{"compound": "In-Ga-Zn oxide (amorphous, 3:1:1 metal atomic ratio)", "system": "In atom (bonded to 6 O; 3.33 Å from the defect) at an O vacancy with one H 2.9 Å away (charge -1; as H on metal; the missing O was bonded to 2 In, 1 Ga and 1 Zn; the metals nearest to the vacant site are Ga at 1.4 Å, In at 2.0 Å, In at 2.2 Å, Zn at 2.4 Å and Ga at 3.2 Å)", "method": "HSE06 on r2SCAN geometries", "remark": "such values missed their lab check, which had only other elements; a learned potential made the glass; the structure isn't a minimum in HSE06; it may ionize in a larger cell; metals trap two of the electrons, and in HSE06 such forms are almost never as stable as charge +1", "¹¹⁵In quadrupolar coupling constant C_Q [MHz]": -158}
{"compound": "alpha-Al₂O₃", "system": "pair made of Mg at the Al position and Si at the Al position (Mg_Al–Si_Al), charge +1, spin 1/2, about C1 symmetry, nucleus: Al with 6 O at 1.83 to 2.05 Å, 2.05 Å from the atom with the most spin", "method": "PBEsol on HSE06 geometries", "quadrupole coupling constant C_Q(²⁷Al) [MHz]": 2.71, "∫(ρ↑ − ρ↓) dV over the atom's Voronoi cell [electrons]": -0.003}
{"compound": "gaseous Hf(OMe)3(py)", "system": "name: trimethoxo(pyridine)hafnium", "method": "ωB97M-V//ωB97X-D3(BJ)", "remark": "not checked against measurements", "adiabatic electron affinity (rearranged anion) [eV]": 0.89}
{"compound": "Si", "system": "pair made of a substitutional C atom and a substitutional S atom (C_Si–S_Si), spin magnetic moments of 1 and 0 μB in charge states +1 and 0, respectively", "method": "DD-r2SCAN", "remark": "such values missed their lab check", "E_em^vert (e⁻ capture, initial q = +1) [eV]": 0.61, "vertical defect-to-conduction-band transition energy, initial charge 0 [eV]": 0.83, "vertical transition energy for radiative hole capture, initial charge state 0 [eV]": 0.32, "vertical absorption energy for exciting a valence band electron to the defect at charge +1 [eV]": 0.54}
{"compound": "Pt(111)/Pca2_1-Hf₀.₅Zr₀.₅O₂(111)/Pt(111) junction in short circuit", "system": "6 cation planes thick, ordered alloy, fcc Pt strained to fit the film, abrupt single-domain model, polarization counted from cubic fluorite, with 1/2 O added and 1/2 H added for each outermost cation at its top interface, polarized toward the top interface", "method": "PBEsol on r2SCAN+rVV10 geometries", "remark": "not checked against measurements; an electrode reconstructed; an electrode reconstructed in the reference capacitor", "change in electron barrier height at the top interface relative to the stoichiometric interface [eV]": 0.35}
{"compound": "an O vacancy with added H near the interface of orthorhombic HfO2(100) on amorphous SiO2", "system": "0.7 Å into the orthorhombic HfO2 from interface 1", "method": "HSE06 hybrid DFT", "remark": "one site in one model", "M_tot (spin) for charge state -1 [μ_B]": 0.00, "nearest-neighbour distance of the H atom (H–Hf), q = -1 [Å]": 1.933, "IAO charge of the H atom, charge state -1 [e]": -0.31}
{"compound": "In-Ga-Zn oxide (amorphous, 2:1:2 metal atomic ratio)", "system": "O atom (bonded to 1 In, 1 Ga and 2 Zn; 3.06 Å from the defect) at interstitial H (charge -1; as H on metal; nearest metals Zn at 1.7 Å, Ga at 2.0 Å, Zn at 2.0 Å, Ga at 3.1 Å and Zn at 3.2 Å)", "method": "r2SCAN meta-GGA", "remark": "such values missed their lab check; a learned potential made the glass; usually not the lowest form at this charge", "oxygen-17 quadrupolar coupling C_Q [MHz]": 2.50, "η (EFG)": 0.81}
{"compound": "reaction Ni(iPr-amd)2* → Ni(CH3CH(CH3)NC(CH2)NCH(CH3)CH3)(iPr-amd)* + H* on Ni/Si-terminated NiSi(111) precovered with 3.9 I per nm²", "system": "1.54 nm² cell, iPr-amd: N,N'-diisopropylacetamidinate", "method": "harmonic transition-state theory on r2SCAN+rVV10//rev-vdW-DF2", "remark": "the same calculation in rev-vdW-DF2 missed its lab check on clean surfaces' barriers; the barrier may be too high, as the path starts above the reactants' lowest state; may be too fast, as any rise to the separated fragments isn't counted", "log₁₀ of the forward rate constant k_f (s⁻¹) at 200 °C": -4.8, "log₁₀ of the forward rate constant k_f (s⁻¹) at 300 °C": -1.8, "log₁₀ of the forward rate constant k_f (s⁻¹) at 400 °C": 0.4, "log10 of the reactive uptake coefficient at 300 °C, excluding site blocking by the layer": -7.9}
{"compound": "MgO", "system": "pair made of Al at the Mg position and Ti at the Mg position (Al_Mg–Ti_Mg), charge 0, spin 3/2, about C2v symmetry, nucleus: O with 5 Mg at 2.00 to 2.10 Å and 1 Ti at 2.23 Å, 2.23 Å from the atom with the most spin, mean of 2 alike, the lower in isotropic coupling's size of 2 such", "method": "DD-PBE0 on HSE06 geometries", "isotropic hyperfine interaction with the oxygen-17 nucleus [MHz]": -0.46, "¹⁷O dipolar hyperfine coupling T (A∥ = a_iso + 2T) [MHz]": 1.20, "¹⁷O NQCC [MHz]": -0.16, "∫(ρ↑ − ρ↓) dV over the atom's Voronoi cell [electrons]": 0.070}
{"compound": "monoclinic HfO₂", "system": "pair made of Nb at the Hf position and Sr at the Hf position (Nb_Hf–Sr_Hf), charge -2, spin 1/2, about C1 symmetry, nucleus: O with 1 Nb at 2.04 Å and 2 Hf at 2.06 to 2.12 Å, 2.04 Å from the atom with the most spin", "method": "r2SCAN on HSE06 geometries", "∫(ρ↑ − ρ↓) dV over the atom's Voronoi cell [electrons]": 0.035}
{"compound": "cubic ordered Ga₀.₇₅Al₀.₂₅P", "space_group": "P-43m, No. 215", "system": "Si at the P position (Si_P), ordered phase of the alloy", "method": "DD-RSH-CAM", "remark": "this method missed its lab check", "maximum stable charge state [e]": 0.00, "lowest stable charge state [e]": -1}
{"compound": "solid Gd(C10H10F7O2)3(bipy) (C10H10F7O2 has SMILES CC(C)(C)C(=O)C=C([O-])C(F)(F)C(F)(F)C(F)(F)F)", "system": "molecular crystal, space group P21/c, 4 formula units per primitive cell, hypothetical packing copied from the Dy analogue", "method": "rev-vdW-DF2", "ρ_calc [g/cm3]": 1.723, "unit cell dimension along the unique axis [Å]": 20.434}